First-principles data

formula; symmetry; theory; remark; mean electron effective mass [electron masses]
monoclinic ordered MgAl₀.₅Ga₀.₅AsO; No. 7; optPBE-vdW; -; 0.16
orthorhombic ordered In₂S₂Te₀.₅Se₀.₅; No. 44; r2SCAN+D3(BJ); -; 0.26
CaHfSi2O7; C2; r2SCAN+D3(BJ); -; 0.63
tetragonal BaCaLaNbO₆; No. 82; DFT (r2SCAN); doubtful; 1.73
orthorhombic Li₃NbV₂Co₃Al₃; No. 44; DFT (r2SCAN); doubtful; 0.47
cubic Cs₂SiCl₆; No. 225; DFT (r2SCAN); -; 0.67
cubic CaHfIrAl; No. 216; DFT (PBEsol); -; 0.86
orthorhombic CsRb₂AuF₄; No. 44; hybrid DFT (HSE06); -; 0.74
InAl3As2Sb2; R3m; r2SCAN+rVV10; -; 0.09
monoclinic PbZn₃TeS₃; No. 6; DFT (PBEsol); -; 0.35
triclinic ordered SnS₀.₅Se₁.₅; No. 2; DFT-LDA; doubtful; 0.33
half-Heusler HfPtGe; F-43m; DFT (PBEsol); -; 1.01
RbCsTl2BrCl3; Pm; DFT (r2SCAN); -; 0.50
LuSbBr6; C2; MS-B86bl; doubtful; 2.30
Ca4AsPO; I4mm; hybrid DFT (HSE06); -; 0.30
monoclinic AgHg₂GaSe₂S₂; No. 8; hybrid DFT (HSE06); -; 0.13
cubic MnSnF₆; No. 225; AM05; not the ground state; 0.56
trigonal ScAuS₂; No. 156; AM05; -; 0.82
tetragonal ordered Mg₀.₅Hg₀.₅S; No. 115; DFT (PBEsol); -; 0.14
monoclinic Hg₂SbPO₄I₂; No. 6; r2SCAN+D3(BJ); -; 0.99
hexagonal LiBeAs; No. 186; DFT (r2SCAN); -; 0.39
tetragonal In₂S₂Te; No. 109; DFT (r2SCAN); -; 0.25
Cd4Hg2S3Te2Se; Cm; HISS; -; 0.12
tetragonal Sr₄PBiO; No. 107; DFT (r2SCAN); -; 0.27
hexagonal LiBaAs; No. 194; DFT (r2SCAN); doubtful; 0.27
Sr2AlAsO6; Fm-3m; LDA+U; -; 0.33
half-Heusler TiIrSb; No. 216; hybrid DFT (HSE06); -; 0.63
rhombohedral ordered AlAs₀.₄Sb₀.₆; No. 160; DFT (r2SCAN); -; 0.13
trigonal Al₃NP₂; No. 156; EV93; -; 0.21
tetragonal CSi₉; No. 82; DFT-LDA; -; 0.26
rhombohedral MgAsSe₃; No. 148; r2SCAN+rVV10; -; 0.57
tetragonal Pb₂LaNbO₆; No. 87; HLE16; doubtful; 4.87